DFT results

Task: estimate the r2SCAN+SOC result for AgAl6Au3Sr2 (P-6m2) (remark: doubtful: it includes the strain energy of another functional's geometry).
Answer: energy of mixing from SrAg2Al3 and SrAu2Al3 in the P6/mmm structure -1.942 meV/atom